Computed values

interstitial H in amorphous In-Ga-Sn-Zn oxide (In:Ga:Sn:Zn = 2:1:1:2), mean across sites by HISS (remark: a learned potential made the glass; leaves out levels buried in the valence band, so may be too shallow) -> E$_{KS}$ − E$_{CBM}$ for the occupied H level, q = -1 -2.72 eV